Simulation summary

Formula	System	Theory	Remark	Net Rh growth per cycle (100 °C) [atoms/nm²]	Net Rh growth per cycle (200 °C) [atoms/nm²]
thermal ALD of Rh on Rh(211) using Rh(CH2CHCH2)(CO)2 and CH3OH	doses: 10 Pa for 2 s then 100 Pa for 10 s, with 5 s purges	a mean-field microkinetic model on rev-vdW-DF2 (worse than guessing on published processes)	this model missed its lab check; every site acts as a step edge in the model; the precursor already loosens a ligand as it lands; the model has no sink for the precursor's carbon, so any that stays limits growth; no growth of Rh, with solid C favoured; that may be false, as this functional puts deposition too far uphill; not yet steady	0.0066	0.00